{"compound": "hydrogen outdiffusion at the molybdenum (100) surface", "system": "θ_H = 1.3 atoms/nm², lowest minimum 2.15–4.3 Å deep → lowest subsurface minimum ≤ 2.15 Å deep, tunneling excluded", "method": "BEEF-vdW + harmonic transition-state theory on rescaled rev-vdW-DF2 geometries and vibrations", "remark": "the same calculation in rev-vdW-DF2 missed its lab check", "log10 of the rate constant in s⁻¹ (200 °C)": 9.6, "log10 of the rate constant in s⁻¹ (300 °C)": 10.3, "log10 of the rate constant in s⁻¹ (400 °C)": 10.7}
{"compound": "near-surface diffusion of atomic B into the Cu(110) slab", "system": "1.8 B/nm², most stable site at depth ≤ 2.15 Å → most stable site at 2.15–4.3 Å depth", "method": "rev-vdW-DF2 + harmonic transition-state theory", "remark": "not checked against measurements; a host atom moved far off its site", "log10 of the rate constant in s⁻¹ (200 °C)": 3.0, "log10 of the rate constant in s⁻¹ (300 °C)": 4.7, "log10 of the rate constant in s⁻¹ (400 °C)": 5.9}
{"compound": "near-surface diffusion of atomic H into the Ru(10-10) slab", "system": "inward hop of the weakest-bound H (10.1 nm⁻², 7/cell) from the most stable site at depth ≤2.15 Å to the most stable site at depth 2.15–4.3 Å, other adatoms remaining on the surface, no tunneling", "method": "r²SCAN+rVV10 + harmonic transition-state theory on rescaled rev-vdW-DF2 geometries and vibrations", "remark": "not checked against measurements; the saddle leads to a state with another adatom moved", "log10 of the rate constant in s⁻¹ (200 °C)": 5.2, "log10 of the rate constant in s⁻¹ (300 °C)": 6.5, "log10 of the rate constant in s⁻¹ (400 °C)": 7.5}
{"compound": "N out-diffusion at the Si/Ti-terminated Ti5Si3(0001) surface", "system": "2 N adatoms per cell (4.2 per nm²), the least tightly bound one going from its lowest-energy absorbed state 2.15–4.3 Å deep to the lowest-energy one up to 2.15 Å deep, the rest staying on the surface", "method": "RPBE + harmonic transition-state theory on rescaled rev-vdW-DF2 geometries and vibrations", "remark": "not checked against measurements", "log10 of the rate constant in s⁻¹ (200 °C)": -20.0, "log10 of the rate constant in s⁻¹ (300 °C)": -14.3, "log10 of the rate constant in s⁻¹ (400 °C)": -10.2}
{"compound": "P out-diffusion at the Si-terminated tetragonal MoSi2(112) surface", "system": "initial state: most stable subsurface site down to 2.15 Å, final state: most stable surface site, 1.2 P atoms nm⁻²", "method": "RPBE + harmonic transition-state theory on rescaled rev-vdW-DF2 geometries and vibrations", "remark": "not checked against measurements; a host atom moved far off its site; metastable, as a structure with a displaced host atom lies over 1 eV lower; the saddle leads to a state with a displaced host atom", "log10 of the rate constant in s⁻¹ (200 °C)": 12.5, "log10 of the rate constant in s⁻¹ (300 °C)": 12.7, "log10 of the rate constant in s⁻¹ (400 °C)": 12.7}
{"compound": "inward diffusion of S at the Nb(110) surface", "system": "1.6 S atoms/nm², from its most stable site up to 2.15 Å deep to that 2.15 to 4.3 Å deep", "method": "RPBE + harmonic transition-state theory on rescaled rev-vdW-DF2 geometries and vibrations", "remark": "not checked against measurements; a host atom moved far off its site", "log10 of the rate constant in s⁻¹ (200 °C)": -6.6, "log10 of the rate constant in s⁻¹ (300 °C)": -3.2, "log10 of the rate constant in s⁻¹ (400 °C)": -0.8}
{"compound": "B diffusion into the Al/Ru-terminated RuAl(110) surface", "system": "boron coverage 1.3 nm⁻², from the most favorable site on the surface to the most favorable one at most 2.15 Å beneath it", "method": "rev-vdW-DF2 + harmonic transition-state theory", "remark": "not checked against measurements", "log10 of the rate constant in s⁻¹ (200 °C)": 4.3, "log10 of the rate constant in s⁻¹ (300 °C)": 5.8, "log10 of the rate constant in s⁻¹ (400 °C)": 6.8}
{"compound": "non-crystalline ZrSiO4", "system": "reaction Si-O + NH3 → Si-NH2 + H-O of one molecule with one Si-O bond, attack at the Si of one SiO4 unit, 1.64 Å bond taken as typical, leaving O shared by 2 Si with a bridging angle of 120°", "method": "transition-state theory on r²SCAN+rVV10", "remark": "not checked against measurements; a learned potential made the glass; other bonds change too; the search is unsure in glasses with a metal; the highest of 2 saddles; includes the molecule's move from another atom, where it may react more easily; no tunnelling or back reaction", "log10 of the rate constant in s⁻¹ (once the molecule is beside the bond, 400 °C)": -5.8, "log10 of the rate constant in s⁻¹ (once the molecule is beside the bond, 900 °C)": 2.2}